formula & case & theory & remark & ⁷¹Ga quadrupole coupling constant (C_Q) [MHz] \\
\hline
InGaZnO4 (amorphous, low density, 4.75 g/cm³) & Ga atom (bonded to 4 O; 2.95 Å from the defect) at interstitial H (charge -1; as a hydroxyl; nearest metals Zn at 2.6 Å, In at 2.7 Å, Ga at 2.7 Å, Zn at 2.8 Å and Ga at 2.9 Å) & HSE06 on r²SCAN geometries & such values missed their lab check; a learned potential made the glass; metals trap two of the electrons, and in HSE06 such forms are almost never as stable as charge +1; includes a lasting rearrangement of the glass; the sign means little, as η is near 1 & -22.7 \\